crystal & space group & system & functional & remark & max. stable charge state q [e] & lowest stable charge state [e] \\
\hline
ordered Hf$_{0.5}$Zr$_{0.5}$O$_{2}$ & Cmmm, No. 65 & zinc interstitial defect & HSE06 & a lower state may be missing; a further charge may be stable; this method missed its lab check & 2 & 0.00 \\
beta-Si3N4 & P63/m & Mg on Si's site & HSE06 & a further charge may be stable & 0.00 & -2 \\